Computed values

TiO2 (rutile), (001)-oriented film under 0% biaxial strain, space group I212121, axes of the ideal rutile cell with a ≤ b by DFT (PBEsol) (remark: the same calculation in r2SCAN+rVV10 missed its lab check; its symmetry isn't settled; r2SCAN+rVV10 missed a lab check of how strain shifts anatase's soft mode; undoped rutile TiO2 comes out much too soft) → relative contribution of the soft mode to the lattice dielectric constant along a 0.93, soft-mode fraction of the ionic dielectric constant along b 0.93